Simulation summary

| crystal | space group | system | method | remark | result |
|---|---|---|---|---|---|
| cubic double perovskite OsCaBa₂O₆ (110) surface | - | 11.9 Å thick | revPBE | - | net magnetization 0.19 μB/atom |
| zinc-blende BP (110) surface | - | 6.4 Å thick | HSE06 | - | valence band maximum below the vacuum level 6.33 eV |
| K8SnSi3O12 | Pm | - | LDA | - | mean atomic volume 14.1 A^3/atom |
| orthorhombic titanium platinum silicide TiPtSi₂ (010) surface | Pmn2₁ | 11.2 Å thick | RPBE+SOC | - | workfunction 3.81 eV |
| rhombohedral NbZrBSi | R3m | - | PBE | - | length of lattice vector a 3.405 Å; lattice parameter c 18.76 Å; density ρ 5.898 g/cm3; ⟨d_NN⟩ 2.420 Å; shortest interatomic contact 2.328 Å |
| tetragonal Au₃In intermetallic | I4/mmm | (100) surface plane, 6.2 Å thick | PBE+D3(BJ) | - | workfunction 4.49 eV |
| CsCl-type ZnY | - | substitutional mercury impurity at the zinc site (Hg_Zn), substituted fraction x = 1/16 | optB88-vdW | doubtful: it includes the strain energy of another functional's geometry | substitution energy E_sub -0.29 eV |
| B2 RuAl (110) surface | Pm3̄m | 10.6 Å thick | PBE | - | ⟨d_NN⟩ 2.588 Å; vertical distance between the film's topmost and bottommost nuclei 8.449 Å; shortest interatomic contact 2.583 Å |
| trigonal TiMoAl₁₀ intermetallic | P312 | neutral aluminum vacancy (V_Al) (site 3 of 5), vs. pure elements, 36 atoms/cell | PET-OMat-S (machine-learned potential) | - | defect formation energy 1.65 eV |
| hexagonal palladium zirconium silicide Pd₄ZrSi | P6̄ | - | PET-OMAD-S (machine-learned potential) | - | formation energy -0.69 eV atom⁻¹ |
| V₂CO₂ | - | substitutional iron impurity at the vanadium site (Fe_V) in a sheet, substituted fraction x = 1/8 | PBEsol | doubtful | workfunction 5.73 eV |
| CrSi2-type TaGe₂ (0001) surface | - | 9.0 Å thick | AM05 | - | mean density of states in a window of roughly ±0.2 eV centred on E_F 0.826 states/eV per atom |
| monoclinic Hf₃S₄Se₂ | C2/m | 2D sheet, thickness 1 layer | LDA | - | EA 5.42 eV |
| trigonal NiCuAl₃ intermetallic | P3m1 | - | MACE-MPA-0 (machine-learned potential) | - | mean atomic volume 14.2 A^3/atom |
| CdHgSeTe | R3m | (11-20) surface, 6.7 Å film | HSEsol | - | valence band maximum below the vacuum level 5.74 eV |
| GeSi2O6 | C2 | - | PW91 | doubtful: it includes the strain energy of another functional's geometry | formation energy -2.29 eV atom⁻¹ |